Computed values

| compound | system | theory | remark | Si–O distance for the scissile bond (attacked to departing atom) [Å] | distance between the attacked Si and the Br of the molecule [Å] | separation of the migrating hydrogen from the molecule-derived bromine [Å] | r(leaving O···transferred H) [Å] |
|---|---|---|---|---|---|---|---|
| non-crystalline SiO2 of normal mass density from a bond-switching simulation | reaction Si-O + HBr → Si-Br + H-O of one molecule with one Si-O bond, transition state of the reaction at one 1.62 Å bond chosen for a low-energy saddle point, where the Si under attack has 4 O neighbours and the leaving O has 2 Si, its other bond lying at 122° to this one | r2SCAN+rVV10 | the glass is a bond-switching model; the attacked bond doesn't fully break | 1.73 | 2.84 | 1.78 | 1.12 |